Calculated properties

compound	case	method	remark	result
substitutional N on the O site in amorphous Ga-Zn-O (Ga:Zn = 2:1)	at an O site originally bonded to Ga at 1.80 Å, Ga at 1.84 Å, Zn at 2.13 Å	HSE06 (relaxed in HSE06)	a learned potential made the glass; not checked against measurements, and a related check on crystals missed; the RPA puts such levels lower in energy; one site in one model	(+/-) charge transition level below the CBM 1.37 eV
interstitial O in amorphous In-Ga oxide (In:Ga = 1:1)	at a site where it rests at charge 0 as a peroxide ion, with O bonded to Ga at 1.94 Å, In at 2.27 Å, and O bonded to Ga at 1.89 Å, Ga at 2.07 Å	DD-PBE0	a learned potential made the glass; not checked against measurements, and a related check on crystals missed; a single hole may be bound too weakly; one site in one model	(0/-) charge transition level below the CBM 0.54 eV; (-/2-) charge transition level below the CBM 1.51 eV; (0/-) charge transition level above the VBM 3.03 eV; (-/2-) charge transition level above the VBM 2.07 eV
interstitial H in amorphous In-Hf oxide (In:Hf = 5:1)	155-atom sample no. 1	r²SCAN	a learned potential made the glass; not checked against measurements; the RPA puts such levels lower in energy	level depth EC − ε(+1/-1) with each charge at its own most stable site (charge -1 limited to the hydride form) -1.20 eV; energy of the conduction band minimum relative to the (+1/-1) transition level, between each charge state's most favourable site -0.82 eV
O_i in amorphous InGaZnO4 generated with a cooling rate of 3 K/ps	at a site where it rests at charge 0 as a peroxide ion, with O bonded to Ga at 2.01 Å, In at 2.19 Å, In at 2.30 Å, and O bonded to Zn at 1.96 Å, In at 2.42 Å	HSE	a learned potential made the glass; not checked against measurements, and a related check on crystals missed; a single hole may be bound too weakly; one site in one model	(0/-) charge transition level below the CBM 0.69 eV; (-/2-) charge transition level below the CBM 1.10 eV; (0/-) charge transition level above the VBM 1.96 eV; (-/2-) charge transition level above the VBM 1.54 eV